DFT results

TaWO<sub>4</sub>(100) slab [No. 65], 10.5 Å film by GGA-PBEsol => mean distance to the closest neighbouring atom 1.969 angstrom, slab thickness between the outermost nuclei 9.813 angstrom, smallest interatomic separation 1.872 angstrom